| Formula | System | Method | Remark | κ_ph at 300 K for a 20 nm phonon-boundary scattering length [W/m-K] | κ_ph at 300 K for a 100 nm phonon-boundary scattering length [W/m-K] | κ_ph at 300 K for a 1000 nm phonon-boundary scattering length [W/m-K] |
|---|---|---|---|---|---|---|
| beta-silicon carbide | lithium atom occupying a carbon lattice site, defect charge +3, off-center Li resembling an interstitial next to a vacancy, scattering by free carriers excluded, 1e20 defects per cm³ | PBEsol (partly with r2SCAN force constants) + T-matrix and Boltzmann transport | the same calculation in r2SCAN missed its lab check on dopants that give free carriers; the defect's scattering is probably a little low; may not be converged in the phonon mesh; from a small supercell, whose images affect the defect strongly | 27.1 | 54.1 | 87.8 |